{"compound": "NiTiO3 (nickel(II) titanate)", "space_group": "Imm2, no. 44", "method": "r²SCAN", "shear modulus [GPa]": 71, "Young's modulus [GPa]": 186}
{"compound": "cubic Laves phase ScAl2", "method": "r²SCAN", "shear modulus [GPa]": 80, "Young's modulus [GPa]": 187}
{"compound": "Nd3Si6N11", "space_group": "P2_1/c, no. 14", "method": "r²SCAN", "shear modulus [GPa]": 115, "Young's modulus [GPa]": 283}
{"compound": "ErTa7O19 (erbium tantalum oxide)", "space_group": "P-6c2, no. 188", "method": "r²SCAN", "shear modulus [GPa]": 60, "Young's modulus [GPa]": 163}
{"compound": "Sc2TiTa2Si4", "space_group": "Pnma", "method": "r²SCAN", "shear modulus [GPa]": 102, "Young's modulus [GPa]": 250}
{"compound": "Sc4Ti9C11", "space_group": "C2/m", "method": "r²SCAN", "shear modulus [GPa]": 133, "Young's modulus [GPa]": 319}
{"compound": "CsRbNaTlF6", "space_group": "F-43m, no. 216", "method": "r²SCAN", "shear modulus [GPa]": 22, "Young's modulus [GPa]": 56}
{"compound": "ScAlSF4", "space_group": "P4/mmm", "method": "r²SCAN", "shear modulus [GPa]": 67, "Young's modulus [GPa]": 169}
{"compound": "Tl13Sb5O2", "space_group": "P-1, no. 2", "method": "r²SCAN+rVV10", "shear modulus [GPa]": 9, "Young's modulus [GPa]": 24}
{"compound": "Ta2PtC", "space_group": "P63/mmc", "method": "r²SCAN", "shear modulus [GPa]": 80, "Young's modulus [GPa]": 218}
{"compound": "BaSrSiO4", "space_group": "P212121", "method": "r²SCAN", "shear modulus [GPa]": 49, "Young's modulus [GPa]": 125}
{"compound": "Cs4RbBiNbO3", "space_group": "P2_1/c, no. 14", "method": "r²SCAN+rVV10", "shear modulus [GPa]": 7, "Young's modulus [GPa]": 18}
{"compound": "Ti9In4C6 (titanium indium carbide)", "space_group": "P-3m1, no. 164", "method": "r²SCAN", "shear modulus [GPa]": 94, "Young's modulus [GPa]": 234}
{"compound": "Sc4InN3 (scandium indium nitride)", "space_group": "P6_3/mmc, no. 194", "method": "r²SCAN", "shear modulus [GPa]": 105, "Young's modulus [GPa]": 252}
{"compound": "Ti10O19 (titanium oxide)", "space_group": "C2/m, no. 12", "method": "PBEsol", "shear modulus [GPa]": 66, "Young's modulus [GPa]": 177}
{"compound": "LiTiAl6 intermetallic", "space_group": "P4/mmm, no. 123", "method": "r²SCAN", "shear modulus [GPa]": 62, "Young's modulus [GPa]": 153}
{"compound": "PS", "space_group": "P2_1/c, no. 14", "method": "r²SCAN+rVV10", "shear modulus [GPa]": 8, "Young's modulus [GPa]": 20}
{"compound": "KLaCo3Ge3 (potassium lanthanum cobalt germanide)", "space_group": "P4/nmm, no. 129", "method": "r²SCAN+rVV10", "shear modulus [GPa]": 30, "Young's modulus [GPa]": 73}
{"compound": "ScZr2Pd2 intermetallic", "space_group": "I4/mmm, no. 139", "method": "r²SCAN", "shear modulus [GPa]": 43}
{"compound": "TaZn2P3 (tantalum zinc phosphide)", "space_group": "Cmc2_1, no. 36", "method": "r²SCAN", "shear modulus [GPa]": 24, "Young's modulus [GPa]": 66}
{"compound": "Sc2W5O2 (scandium tungsten oxide)", "space_group": "I4/mmm, no. 139", "method": "r²SCAN+rVV10", "shear modulus [GPa]": 147, "Young's modulus [GPa]": 372}
{"compound": "KTa14Nb4Se4 (potassium tantalum niobium selenide)", "space_group": "P4/mmm, no. 123", "method": "r²SCAN", "shear modulus [GPa]": 42, "Young's modulus [GPa]": 107}
{"compound": "TbLuBr3 (terbium lutetium bromide)", "space_group": "Pbam, no. 55", "method": "r²SCAN+rVV10", "shear modulus [GPa]": 13, "Young's modulus [GPa]": 31}
{"compound": "In2Si2O7", "space_group": "P21/c", "method": "r²SCAN", "shear modulus [GPa]": 70, "Young's modulus [GPa]": 182}
{"compound": "MgHf2TiN4 (magnesium hafnium titanium nitride)", "space_group": "P-6m2, no. 187", "method": "r²SCAN", "shear modulus [GPa]": 150, "Young's modulus [GPa]": 366}
{"compound": "Ni5Co3O8 (nickel cobalt oxide)", "space_group": "Im-3m, no. 229", "method": "r²SCAN+U", "shear modulus [GPa]": 96, "Young's modulus [GPa]": 249}
{"compound": "Sc5Ti3N8 (scandium titanium nitride)", "space_group": "R-3m, no. 166", "method": "r²SCAN+rVV10", "shear modulus [GPa]": 192, "Young's modulus [GPa]": 458}
{"compound": "CaAl2Te4 (calcium aluminum telluride)", "space_group": "I422, no. 97", "method": "r²SCAN", "shear modulus [GPa]": 13, "Young's modulus [GPa]": 33}
{"compound": "AlWO4", "space_group": "P21/c", "method": "r²SCAN+U", "shear modulus [GPa]": 140, "Young's modulus [GPa]": 353}
{"compound": "Y3RhSb3 (yttrium rhodium antimonide)", "space_group": "P3m1, no. 156", "method": "r²SCAN", "shear modulus [GPa]": 39, "Young's modulus [GPa]": 99}
{"compound": "Li4Mg24Zn8Hf3O40", "space_group": "P1", "method": "r²SCAN", "shear modulus [GPa]": 96, "Young's modulus [GPa]": 240}
{"compound": "Li2CdTe2 (lithium cadmium telluride)", "space_group": "R3m, no. 160", "method": "r²SCAN+rVV10", "shear modulus [GPa]": 11.6, "Young's modulus [GPa]": 30.4}